DFT-HSE06 run on monoclinic HfO₂ [P2₁/c], V_O–V_O center (remark: another spin is within 0.1 eV) finished: total magnetic moment in charge state -2 = 0 Bohr magnetons